DFT results

At the r²SCAN+rVV10, for the best-conducting or the mean polarisation level, NiAs-type beryllium telluride (remark: above a zero of ε1 at 0.70 eV that is too damped to count) shows an energy of the lowest plasmon for the best-conducting or the mean polarisation of 17.98 eV.

At the r²SCAN, for the best-conducting or the mean polarisation level, Y3Ni6Zn2 (Im-3m) (remark: above a zero of ε1 at 0.32 eV that is too damped to count) shows an energy of the lowest plasmon for the best-conducting or the mean polarisation of 13.37 eV.

At the r²SCAN, for the best-conducting or the mean polarisation level, TaSe5 (Cmcm) (remark: above a zero of ε1 at 2.04 eV that is too damped to count) shows an energy of the lowest plasmon for the best-conducting or the mean polarisation of 19.94 eV.

At the r²SCAN, for the best-conducting or the mean polarisation level, HfTa2 (P63/mmc) (remark: above a zero of ε1 at 1.71 eV that is too damped to count) shows an energy of the lowest plasmon for the best-conducting or the mean polarisation of 20.32 eV.